Simulation summary

rigid-ion Morse (force field) gives rhombohedral Mg4Zn3O7 (space group R-3m) a lowest Γ-point phonon frequency excluding acoustic modes (imaginary reported as negative) of 78.59 cm-1.